Computed values

When C$_{10}$H$_{4}$N$_{2}$S$_{2}$ (P$\bar{1}$) is calculated with r²SCAN+rVV10 shifted to the HSE06 gap, the theoretical optical absorption onset relative to E$_{g}$ is 0.40 eV, the threshold energy for direct absorption of 10 per micrometer is 2.78 eV, the absorption coefficient at 589 nm from direct transitions is 0.00 per μm and the ideal PCE at 0.5 μm absorber thickness (direct transitions only) is 5.9 %.

We ran r²SCAN shifted to the HSE06 gap on MgSnP14 (Pnma) and found that its theoretical optical absorption onset relative to E$_{g}$ is 0.28 eV, its threshold energy for direct absorption of 10 per micrometer is 2.67 eV, its absorption coefficient at 589 nm from direct transitions is 0.00 per μm and its ideal PCE at 0.5 μm absorber thickness (direct transitions only) is 14.4 %.